DFT results

- low-cristobalite SiO2(101) with 4.9 single silanol groups per square nanometre, reaction O-Sc(C5H5)2* + O3 → O-Sc(C5H5)(C5H5O3)* (oxidant's insertion; following O-H* + ScCp3 → O-Sc(C5H5)2* + CpH; the grafted Sc is bonded to one O and one OH of the surface), surface supercell of 1.63 nm²: transition-state theory on RPBE//r2SCAN+rVV10 (remark: not checked against measurements; one determinant describes ozone poorly) log10 r (r in s⁻¹ per free site), from the gas phase at 1 Torr and 100 °C -2.3, log10 r (r in s⁻¹ per free site), from the gas phase at 1 Torr and 200 °C -1.6, log10 r (r in s⁻¹ per free site), from the gas phase at 1 Torr and 300 °C -1.1, log10 r (r in s⁻¹ per free site), from the gas phase at 1 Torr and 400 °C -0.8, log10(k/s⁻¹) from the adsorbed state at 100 °C 6.5, log10(k/s⁻¹) from the adsorbed state at 200 °C 7.7
- β-Si3N4(0001) surface with 6.0 NH2 and 6.0 NH groups per nm², etch step (*N)2(*NH)Si(NH2) + HCl(g) → (*N)2(*NH)SiCl + NH3(g) (HCl replacing NH2), cell area 1.50 nm²: transition-state theory on RPBE//r2SCAN+rVV10 (remark: r2SCAN+rVV10 missed its lab check on barriers; a higher saddle may lie on the way; the saddle covers only a later part of the step) log10 r (r in s⁻¹ per free site) from the gas phase at 1 Torr, 250 °C -12.2, log10 r (r in s⁻¹ per free site) from the gas phase at 1 Torr, 600 °C -6.2
- Si(110), with one F on each top Si atom, etch step (*Si)(*SiF)SiF2 + F2(g) → (*Si)SiF3 + *SiF2 (F2 breaking the Si-Si chain bond; once the site has reacted with 1 F2), 1.25 nm² cell: transition-state theory on RPBE//r2SCAN+rVV10 (remark: r2SCAN+rVV10 missed its lab check on barriers; a lower path may exist; for an etchant aimed at that atom, though a free one may go elsewhere) log₁₀ of the barrier-crossing rate (s⁻¹ per free site) from the gas phase at 25 °C and 1 Torr -0.3, log₁₀ of the barrier-crossing rate (s⁻¹ per free site) from the gas phase at 250 °C and 1 Torr 1.3, log₁₀ of the barrier-crossing rate (s⁻¹ per free site) from the gas phase at 600 °C and 1 Torr 2.3
- hydroxylated m-HfO2(-111) with 2.3 terminal and 2.3 bridging OH per nm², reaction O-AlEt2* + H2O → O-AlEt(OH)* + C2H6 (co-reactant's ligand exchange; following O-H* + AlEt3 → O-AlEt2* + C2H6; the grafted Al is bonded to one O and one OH of the surface), simulation cell of area 1.31 nm²: transition-state theory on RPBE//r2SCAN+rVV10 (remark: r2SCAN+rVV10 missed its lab check on barriers; a higher saddle may lie on the way; the barrier may be largely the molecule's release from another site) log10 of the barrier-crossing rate in s⁻¹ per vacant site from the gas phase at 300 °C and 1 Torr 2.3, log10 of the barrier-crossing rate in s⁻¹ per vacant site from the gas phase at 400 °C and 1 Torr 2.2, log10(k/s⁻¹) from the adsorbed state at 100 °C 4.0, log10(k/s⁻¹) from the adsorbed state at 200 °C 5.9, log10(k/s⁻¹) from the adsorbed state at 300 °C 7.1, log10(k/s⁻¹) from the adsorbed state at 400 °C 7.9
- clean InAs(001)-(2×4)β2, reaction Zn(CH3)2(g) → ZnCH3* + CH3* (dissociative adsorption; ZnCH3 goes to the As atom and CH3 to the In atom) at a threefold atom at the trench's edge and the dimer atom that it bears (bare In and bare As), surface supercell of 2.96 nm²: transition-state theory on r2SCAN+rVV10 (remark: this method missed its lab check on barriers) log10 r (r in s⁻¹ per free site), from the gas phase at 1 Torr and 400 °C 4.5, log10 r (r in s⁻¹ per free site), from the gas phase at 1 Torr and 550 °C 4.0, log10 r (r in s⁻¹ per free site), from the gas phase at 1 Torr and 700 °C 3.8, log10(k/s⁻¹) from the adsorbed state at 400 °C 9.5, log10(k/s⁻¹) from the adsorbed state at 550 °C 10.1, log10(k/s⁻¹) from the adsorbed state at 700 °C 10.5
- Ge(100)-2×1 with the dangling bond of every dimer atom saturated by one H, etch step (*Ge)2(*GeH)GeH + NF2(g) → (*Ge)2(*GeH)Ge• + NHF2(g) (NF2• taking H), in-plane cell area of 1.28 nm²: transition-state theory on RPBE//r2SCAN+rVV10 (remark: r2SCAN+rVV10 missed its lab check on barriers; semilocal DFT tends to lower or remove radicals' barriers) log₁₀ of the barrier-crossing rate (s⁻¹ per free site) from the gas phase at 25 °C and 1 Torr -2.7, log₁₀ of the barrier-crossing rate (s⁻¹ per free site) from the gas phase at 250 °C and 1 Torr -0.5, log₁₀ of the barrier-crossing rate (s⁻¹ per free site) from the gas phase at 600 °C and 1 Torr 1.0
- fluorinated w-ZnO(10-10) (11.9 F/nm²), ligand transfer F* + CF3COOH → CF3COO* + HF, which hands CF3COO to a top Zn atom (originally bonded to 4 F and 1 O), cell area 1.34 nm²: transition-state theory on ωB97M-V//r2SCAN+rVV10 (remark: r2SCAN+rVV10 missed its lab check on barriers; a lower path may exist; the barrier may be largely the molecule's release from another site; the products lie above the transition state; the saddle may be that of another motion; the surface is metastable, as it has a lower form) log10 r (r in s⁻¹ per free site) from the gas phase at 1 Torr, 150 °C 2.9, log10 r (r in s⁻¹ per free site) from the gas phase at 1 Torr, 250 °C 2.3, log10 r (r in s⁻¹ per free site) from the gas phase at 1 Torr, 350 °C 1.9, log10(k/s⁻¹) from the adsorbed state at 150 °C 4.9, log10(k/s⁻¹) from the adsorbed state at 250 °C 6.4, log10(k/s⁻¹) from the adsorbed state at 350 °C 7.4
- bare GaSb(110), etch step *Ga + *SbH2 + HF(g) → *Ga-F + SbH3(g) (HF turning SbH2 into SbH3; once the site has reacted with 2 HF), 1.58 nm² cell: transition-state theory on HSE06-D3(BJ)//r2SCAN+rVV10 (remark: not checked against measurements; a higher saddle may lie on the way; the products lie above the transition state; the reference surface relaxed to a lower form) log10 r (r in s⁻¹ per free site) from the gas phase at 1 Torr, 25 °C -6.1, log10 r (r in s⁻¹ per free site) from the gas phase at 1 Torr, 250 °C -2.6, log10 r (r in s⁻¹ per free site) from the gas phase at 1 Torr, 600 °C -0.5, log10(k/s⁻¹) from the adsorbed state at 25 °C -3.5, log10(k/s⁻¹) from the adsorbed state at 250 °C 3.1, log10(k/s⁻¹) from the adsorbed state at 600 °C 6.6
- otherwise H-covered Ge(001)-2×1, reaction SiHCl3(g) → SiHCl2* + Cl* (dissociative adsorption; SiHCl2 goes to the Ge atom and Cl to the Sn atom) at neighbouring atoms of two dimers in one row (bare Ge and bare Sn), 2.56 nm² cell: transition-state theory on HSE06-D3(BJ)//r2SCAN+rVV10 with a ωB97M-V cluster correction (remark: r2SCAN+rVV10 missed its lab check on barriers) log10 r (r in s⁻¹ per free site), from the gas phase at 1 Torr and 300 °C 1.4, log10 r (r in s⁻¹ per free site), from the gas phase at 1 Torr and 400 °C 1.3, log10 r (r in s⁻¹ per free site), from the gas phase at 1 Torr and 500 °C 1.3, log10(k/s⁻¹) from the adsorbed state at 300 °C 7.3, log10(k/s⁻¹) from the adsorbed state at 400 °C 7.9, log10(k/s⁻¹) from the adsorbed state at 500 °C 8.4
- F-covered monoclinic ZrO2(-111), 18.0 F atoms/nm², ligand transfer F* + SiHCl(CH3)2 → H* + SiFCl(CH3)2, which hands H to a top Zr atom (originally bonded to 5 F and 3 O), cell area 1.33 nm²: transition-state theory on RPBE//r2SCAN+rVV10 (remark: r2SCAN+rVV10 missed its lab check on barriers; the starting site has a lower form; the surface is metastable, as it has a lower form) log10 r (r in s⁻¹ per free site) from the gas phase at 1 Torr, 150 °C -19.0, log10 r (r in s⁻¹ per free site) from the gas phase at 1 Torr, 250 °C -15.4, log10 r (r in s⁻¹ per free site) from the gas phase at 1 Torr, 350 °C -13.0
- α-Al2O3(0001) hydroxylated to 15.3 bridging OH/nm², reaction O-H* + SiH3Me → O-SiH2Me* + H2 (first ligand exchange), simulation cell of area 1.37 nm²: transition-state theory on r2SCAN+rVV10 (remark: this method missed its lab check on barriers; a higher saddle may lie on the way) log10 of the barrier-crossing rate in s⁻¹ per vacant site from the gas phase at 100 °C and 1 Torr -10.6, log10 of the barrier-crossing rate in s⁻¹ per vacant site from the gas phase at 200 °C and 1 Torr -8.2, log10 of the barrier-crossing rate in s⁻¹ per vacant site from the gas phase at 300 °C and 1 Torr -6.6, log10 of the barrier-crossing rate in s⁻¹ per vacant site from the gas phase at 400 °C and 1 Torr -5.5, log10(k/s⁻¹) from the adsorbed state at 100 °C -4.5, log10(k/s⁻¹) from the adsorbed state at 200 °C -1.2
- H-terminated Si0.5Ge0.5(100)-(2×1) with one H per dimer atom, etch step (*Ge)(*Si)(*SiH)GeH + HF(g) → (*Ge)(*Si)GeHF + *SiH2 (HF breaking the Ge-Si dimer bond), bond cleavage at the Ge initially bound to H (1.54 Å), Si (2.40 Å), Si (2.46 Å) and Ge (2.44 Å), the broken bond being 2.46 Å long, 1.22 nm² cell: transition-state theory on r2SCAN+rVV10 (remark: this method missed its lab check on barriers; one random arrangement of the alloy) log₁₀ of the barrier-crossing rate (s⁻¹ per free site) from the gas phase at 25 °C and 1 Torr -18.4, log₁₀ of the barrier-crossing rate (s⁻¹ per free site) from the gas phase at 250 °C and 1 Torr -9.0, log₁₀ of the barrier-crossing rate (s⁻¹ per free site) from the gas phase at 600 °C and 1 Torr -3.9, log10(k/s⁻¹) for barrier crossing from the adsorbed state at 25 °C -12.8, log10(k/s⁻¹) for barrier crossing from the adsorbed state at 250 °C -2.0
- GaF3(01-12) at its fivefold site, ligand transfer F* + BCl3 → Cl* + BFCl2, which hands Cl to a top Ga atom (originally bonded to 5 F; already with 2 Cl in place of as many F), cell area 2.01 nm²: transition-state theory on RPBE//r2SCAN+rVV10 (remark: r2SCAN+rVV10 missed its lab check on barriers; a higher saddle may lie on the way; other bonds change too; the saddle covers only a later part of the step) log10 r (r in s⁻¹ per free site) from the gas phase at 1 Torr, 150 °C -15.9, log10 r (r in s⁻¹ per free site) from the gas phase at 1 Torr, 250 °C -12.7, log10 r (r in s⁻¹ per free site) from the gas phase at 1 Torr, 350 °C -10.4
- 3C-SiC(001)-2×1 with the rest of the surface covered by H, reaction SiCl4(g) → SiCl3* + Cl* (dissociative adsorption) at the two atoms of one dimer (bare Si and bare Si), surface supercell of 1.52 nm²: transition-state theory on r2SCAN+rVV10 (remark: this method missed its lab check on barriers) log10 r (r in s⁻¹ per free site), from the gas phase at 1 Torr and 1100 °C 2.2, log10 r (r in s⁻¹ per free site), from the gas phase at 1 Torr and 1350 °C 2.2, log10 r (r in s⁻¹ per free site), from the gas phase at 1 Torr and 1600 °C 2.2, log10(k/s⁻¹) from the adsorbed state at 1100 °C 11.3
- α-AlF3(01-12) with one added AlF3 unit, ligand transfer F* + SnCl4 → Cl* + SnFCl3, which hands Cl to the added Al atom (originally bonded to 5 F), 1.92 nm² cell: transition-state theory on r2SCAN+rVV10 (remark: this method missed its lab check on barriers; a lower path may exist; the products lie above the transition state) log10 r (r in s⁻¹ per free site) from the gas phase at 1 Torr, 350 °C -3.2, log10(k/s⁻¹) from the adsorbed state at 150 °C -9.9, log10(k/s⁻¹) from the adsorbed state at 250 °C -5.4, log10(k/s⁻¹) from the adsorbed state at 350 °C -2.4
- MgF2(110), ligand transfer F* + BCl3 → Cl* + BFCl2, which hands Cl to a top Mg atom (originally bonded to 5 F; already with 1 Cl in place of as many F), 1.58 nm² cell: transition-state theory on RPBE//r2SCAN+rVV10 (remark: r2SCAN+rVV10 missed its lab check on barriers; a lower path may exist) log10 r (r in s⁻¹ per free site) from the gas phase at 1 Torr, 150 °C -12.2, log10 r (r in s⁻¹ per free site) from the gas phase at 1 Torr, 250 °C -9.7, log10 r (r in s⁻¹ per free site) from the gas phase at 1 Torr, 350 °C -7.9